Calculated properties

CoAl (space group Pm-3m), under a constant hydrostatic pressure of 4 GPa, in tension along [100], other stresses relaxed, stress and strain counted from the hydrostatic state
functional: r2SCAN
remark: run without spin, though a magnetic state lies lower at the highest stress
[010] lateral strain at a longitudinal tensile strain of 15%: -4.3 %
[010] lateral strain at a longitudinal tensile strain of 17.5%: -5.1 %
[010] lateral strain at a longitudinal tensile strain of 20%: -5.8 %
[010] lateral strain at a longitudinal tensile strain of 22.5%: -6.5 %
[010] lateral strain at a longitudinal tensile strain of 25%: -7.1 %